Simulation summary

According to DFT-r2SCAN, a (210)-oriented surface of trirutile CuTa2O6 (remark: may be polar) has a surface energy of 1.1 J/m².

At the DFT-r2SCAN level, a (10-11)-oriented surface of Nb2Be17 in R-3m shows a surface energy of 2.7 J/m².

At the DFT-r2SCAN level, a (0001)-oriented surface of Ti2Ta2In in R-3m shows a surface energy of 1.8 J/m².

According to DFT-r2SCAN, the (1-12) surface of Zr6RuO in P-1 has a surface energy of 1.7 J/m².

At the DFT-r2SCAN level, a (130)-oriented surface of RuIrO4 in Cmmm shows a surface energy of 2.0 J/m².

According to DFT-r2SCAN, a (120)-oriented surface of Cd4ZnS5 in I-4 has a surface energy of 0.5 J/m².

At the DFT-r2SCAN level, a (10-12)-oriented surface of LaScCu4 in P6/mmm shows a surface energy of 1.2 J/m².

According to DFT-r2SCAN, a (011)-oriented surface of Cu2ZnSiSe3S in Pc has a surface energy of 0.3 J/m².